First-principles data

adsorbed Mn monomer at a type-B step (triangular microfacet) on Re(0001) | RPBE | energy at the lower step edge relative to the terrace -0.400 eV
adsorbed Al monomer at a type-B step (triangular microfacet) on Au(111) | r²SCAN+rVV10 (remark: the adatom is metastable, as it's lower once it enters or rearranges the surface) | energy at the lower step edge relative to the terrace -0.715 eV
a single Cr adatom at a close-packed step of Rh(100) | PBEsol (remark: functionals disagree on its spin) | energy at the lower step edge relative to the terrace -0.399 eV
single In atom adsorbed at a close-packed step of Ir(100) | RPBE | energy at the lower step edge relative to the terrace -0.191 eV
adsorbed Co monomer at a type-B step (triangular microfacet) on Ru(0001) | r²SCAN+rVV10 (remark: the program warned about an electronic state; the slab's magnetism may be an artefact) | energy at the lower step edge relative to the terrace -0.663 eV